Q: What does r²SCAN give for an O interstitial defect (Oᵢ) in HfGa2-type TiAl₂?
A: The interstitial oxygen binding energy is 2.59 eV, the ΔV on adding one O atom is 6.8 Å3 and the change in total magnetic moment of the cell on adding one O atom is 0.00 μB.